crystal & space group & system & functional & remark & result \\
\hline
tetragonal Ca$_2$HfPt$_7$P$_3$ & I$\bar{4}$m2 & neutral antisite Ca on the Pt sublattice (site 3 of 4), pure-element reservoirs, 26-atom supercell & PET-OMat-S (machine-learned potential) & - & defect formation energy 1.60 eV \\
BaCaIr2O8 & C2 & - & DFT-PBEsol & - & electronic density of states near the Fermi level (within about 0.4 eV) 0.597 states/eV per atom; spin polarization ratio near the Fermi energy 39.14 %; maximum local spin moment 0.480 μB \\
tetragonal Ca$_2$Zn$_3$Ga$_4$Sn & P$\bar{4}$m2 & neutral antisite Sn on the Ca sublattice, pure-element reservoirs, 30-atom supercell & BLYP & doubtful: it includes the strain energy of another functional's geometry & defect formation energy 2.68 eV \\
trigonal nickel monoaluminide & P3m1 & - & DFT-r2SCAN & - & a-axis lattice constant 2.714 Å; c 11.70 Å \\
hexagonal Ba$_3$Ca$_3$As$_2$P$_4$ & P$\bar{6}$2m & neutral Ba-site vacancy, pure-element reservoirs, 36-atom supercell & SOGGA & doubtful: it includes the strain energy of another functional's geometry & defect formation energy 4.15 eV \\
rock-salt indium phosphide & - & Te-for-In substitution, site fraction 1/27 & DFT-PBEsol & - & substitution energy E$_{sub}$ 0.45 eV \\
cubic Co$_2$GaAl & Fm$\bar{3}$m & (110) face, t$_{film}$ = 8.0 Å & DFT-PBEsol & - & work function 4.95 eV \\
monoclinic HfTi$_2$Fe$_3$Ir$_2$RhGa$_3$ & Cm & - & DFT-HSE06 & - & formation enthalpy -0.57 eV/atom \\
tetragonal NiAuZn$_6$ & P4/mmm & neutral Zn-site vacancy (next to 4 Ni and 8 Zn), periodic cell with 32 atoms & DFT-r2SCAN & - & electronic density of states near the Fermi level (within about 0.4 eV) 0.277 states/eV per atom \\
D03 Fe$_3$Ge & - & (110) face, t$_{film}$ = 4.0 Å & DFT-r2SCAN & - & mean nearest-neighbor separation 2.421 Å; film thickness t from the outermost nuclear positions 2.624 Å; minimum nearest-neighbour distance 2.396 Å \\
tetragonal MgZr$_2$Pt$_2$ & P4/mbm & neutral antisite Pt on the Zr sublattice, periodic cell with 30 atoms & DFT-r2SCAN & - & mean outward relaxation of the nearest neighbours around the defect 0.019 Å; maximum displacement of a host atom from its unrelaxed position 0.388 Å \\
monoclinic Ta$_3$VFe$_4$P$_4$ & Pm & - & DFT-r2SCAN & - & electronic density of states near the Fermi level (within about 0.4 eV) 0.454 states/eV per atom; formation energy referenced to the Pnma phases of VFeP and TaFeP 4.452 meV/atom \\
beta-sodium azide & - & - & MACE-MPA-0 (machine-learned potential) & - & average volume per atom 16.0 A^3/atom \\
pyrite platinum pernitride & - & - & PBE0 & - & theoretical widest gap in the density of states around E$_F$ 3.140 eV; theoretical gap between the highest occupied and lowest unoccupied levels 3.140 eV \\
trigonal BaSc$_2$S$_3$ & P$\bar{3}$m1 & (11$\bar{2}$0) face, t$_{film}$ = 5.7 Å & DFT-r2SCAN & - & surface formation energy 0.82 J/m^2 \\
trigonal Hf$_6$FeSe$_2$ & P31m & - & DFT-r2SCAN & - & a-axis lattice constant 7.483 Å; c 3.452 Å \\